Calculated properties

Crystal	Case	Theory	Remark	Result
short-circuited RuO2(100)/Hf0.5Zr0.5O2(001)/RuO2(100) capacitor with a polar Pca2_1 film and O-terminated electrodes	8 cation planes thick, ordered alloy, rutile RuO2 strained to fit the film, abrupt single-domain model, polarization counted from cubic fluorite, with 1/2 O removed and 1/2 N added for each outermost cation at its top interface, polarized away from the top interface, at the interface that the polarization points toward	r2SCAN+rVV10	not checked against measurements; an electrode reconstructed; the film reconstructed here	surface density of contacts between the film's O and the electrode's Ru 7.6 per nm²; minimum O(film)–Ru(electrode) interatomic distance d_min 1.86 Å; average O–Ru contact length (O in the film, Ru in the electrode) 2.02 Å; surface density of contacts between the film's Zr and the electrode's O 6.3 per nm²; minimum Zr(film)–O(electrode) interatomic distance d_min 2.02 Å; average Zr–O contact length (Zr in the film, O in the electrode) 2.17 Å
polar Pca2_1 Hf0.5Zr0.5O2(111) slab between the (0001) faces of two ruthenium electrodes shorted together	6 cation planes thick, ordered alloy, hcp Ru strained to fit the film, abrupt single-domain model, polarization counted from cubic fluorite, with V in place of all the outermost cations and 1/2 O added for each outermost cation at its top interface, polarized toward the top interface, at the interface that the polarization points away from	r2SCAN+rVV10	not checked against measurements; the film became distorted at an interface	surface density of contacts between the film's O and the electrode's Ru 11.0 per nm²; minimum O(film)–Ru(electrode) interatomic distance d_min 1.97 Å; average O–Ru contact length (O in the film, Ru in the electrode) 2.17 Å; surface density of contacts between the film's Zr and the electrode's Ru 17.7 per nm²; minimum Zr(film)–Ru(electrode) interatomic distance d_min 2.98 Å; average Zr–Ru contact length (Zr in the film, Ru in the electrode) 3.46 Å
shorted capacitor of tetragonal (P42/nmc) ZrO2 (100) between O-ended RuO2(100) electrodes	8 cation planes thick, clamped to the polar phase's lattice, pseudocubic indices, fourfold axis in the plane along the polar phase's long axis, rutile RuO2 strained to fit the film, single domain, at the narrower of its two interfaces	r2SCAN+rVV10	not checked against measurements; an electrode reconstructed; an interface reacted; the film reconstructed here	surface density of contacts between the film's O and the electrode's Ru 8.8 per nm²; minimum O(film)–Ru(electrode) interatomic distance d_min 1.89 Å; average O–Ru contact length (O in the film, Ru in the electrode) 1.96 Å; surface density of contacts between the film's Zr and the electrode's O 11.3 per nm²; minimum Zr(film)–O(electrode) interatomic distance d_min 2.00 Å; average Zr–O contact length (Zr in the film, O in the electrode) 2.24 Å